## a-InGaZnO₄ obtained at a quenching rate of 270 K ps⁻¹, O atom (bonded to 1 Ga and 2 Zn at 1.81 to 1.99 Å), defect-free, quenched sample 1
HSE06 on r2SCAN geometries results
remark: such values missed their lab check; a learned potential made the glass
C_Q(¹⁷O): 5.14 MHz

## amorphous indium gallium zinc oxide with an atomic ratio of In:Ga:Zn = 1:1:2, O atom (bonded to 1 Ga and 3 Zn; 3.89 Å from the defect) at interstitial H (charge +1; as a hydroxyl; nearest metals Zn at 2.6 Å, In at 2.6 Å, In at 2.8 Å, Zn at 2.8 Å and Ga at 3.0 Å)
LAK on r2SCAN geometries results
remark: such values missed their lab check; a learned potential made the glass
C_Q(¹⁷O): 1.75 MHz